ZB indium monophosphide, defect pair of Cd on the In site and H at an interstitial site, charge 0, atom: Cd with 1 H at 2.14 Å and 3 P at 2.48 Å, part of the defect by r2SCAN ΔSCF (remark: such values missed their lab check, which had only other elements; one k-point can split like atoms by about 0.3 eV) => Cd 3d core-level binding energy shift relative to substitutional Cd on the In site in charge state -1 0.86 eV, initial-state contribution to the Cd 3d core-level shift relative to substitutional Cd on the In site in charge state -1 0.81 eV, final-state relaxation contribution to the Cd 3d BE shift (reference: Cd on the In sublattice at charge -1) 0.05 eV
zinc-blende cadmium(II) telluride, Ta on the Cd site, charge +3, atom: Cd with 4 Te at 2.80 to 3.10 Å, 4.8 Å from the defect by HSE06 ΔSCF on r2SCAN geometries (remark: such values missed their lab check, which had only other elements) => binding-energy shift of the Cd 3d photoemission peak from its position in the defect-free material 0.87 eV